DFT results

Q: What does r²SCAN give for VRu3 (Imm2)?
A: The V/N is 13 Å3/atom.

Task: estimate the SevenNet-0 (machine-learned potential) result for CoNi$_{2}$Al$_{3}$ intermetallic (P4/mmm) (lattice fixed to that of CoNi$_{2}$Ga$_{3}$).
Answer: elastic stiffness coefficient c$_{44}$ 68.91 GPa, Poisson's ratio ν$_{H}$ in the Hill approximation 0.370, aggregate compressional wave velocity V$_{P}$ 6.013 km s⁻¹, shear sound speed (polycrystalline) 2.734 km s⁻¹ and Debye temperature from elastic constants 398.5 K

Task: estimate the r²SCAN result for La4Zn4Al3In (Pm).
Answer: formation energy per atom -0.5 eV atom⁻¹

Task: estimate the r²SCAN result for GeSi5 (P3m1) (-2.4% uniaxial strain along [11-20]).
Answer: a-axis lattice constant 3.848 Å, cell length c 19.17 Å, density 2.923 g/cm3, mean NN distance 2.345 Å, minimum distance from Si to its nearest neighbors 2.337 Å and first-shell Si bond distance (max.) 2.410 Å

Q: What does r²SCAN give for FrCrTe2 (R-3m)?
A: The CBM effective mass is 0.26 m0.

Task: estimate the r2SCAN+SOC result for Y3LuC3 (Cc).
Answer: harmonic average of the effective mass of holes over crystal directions 0.228 m0

Task: estimate the N12 result for Cu$_{4}$Ga intermetallic (I4/m) (remark: doubtful: it includes the strain energy of another functional's geometry).
Answer: formation energy per atom -0.1 eV atom⁻¹

Q: What does HSE06 give for Hf$_{6}$NiBi$_{2}$ intermetallic (P$\bar{6}$2m)?
A: The formation energy per atom is -0.3 eV atom⁻¹.

Q: What does OFR2 give for Zr$_{4}$Cr$_{2}$IrRh intermetallic (P4/mmm)?
A: The total magnetic moment per atom is 0.2 Bohr magnetons per atom.

Task: estimate the vdW-DF3-opt1 result for Bi$_{2}$InS$_{4}$Cl (C2/m).
Answer: harmonic average of the effective mass of holes over crystal directions 0.538 m0

Q: What does r²SCAN give for CoAgRu6 (P2/m) (on the lattice of CoAgCu6)?
A: The total magnetic moment per atom is 0.2 Bohr magnetons per atom.

Task: estimate the r²SCAN result for Hf$_{2}$N$_{2}$Se (P6$_{3}$/mmc) ((0001) biaxial strain, ε = +0.8%).
Answer: a-axis lattice constant 3.636 Å, cell length c 13.08 Å, density 10.29 g/cm3, mean NN distance 2.290 Å, minimum distance from Hf to its nearest neighbors 2.139 Å and first-shell Hf bond distance (max.) 2.142 Å